half-Heusler BiCoHf by PBEsol => K0 139 GPa
Ru2GeAl (space group P4/mmm) by HSE06 => K0 241 GPa
Al3NiRhRu (space group P4mm, #99) by PBEsol => K0 199 GPa
C4MoTi2W (space group R3m, #160) by PBEsol => K0 319 GPa
InO3Sc (space group R32, #155) by PET-MAD-S 1.6+D3(BJ) (machine-learned potential) => K0 183 GPa
H2LuO2Y (space group P-4m2, #115) by MACE-MPA-0 (machine-learned potential) => K0 138 GPa
AgBaGaZn2 (space group Imm2, #44) by PET-OMAD-S (machine-learned potential) => K0 52 GPa
MgPdRhY (space group F-43m, #216) by LDA => K0 122 GPa
PtSe6SnV (space group Cm, #8) by rVV10 => K0 44 GPa
AlBaGaSe6Si (space group P1, #1) by PET-OMat-S (machine-learned potential) => K0 22 GPa
SnSi4C5 (space group Imm2) by PET-OMat-S (machine-learned potential) => K0 185 GPa
HfSe9Sn4Te (space group P3m1, #156) by rVV10 => K0 34 GPa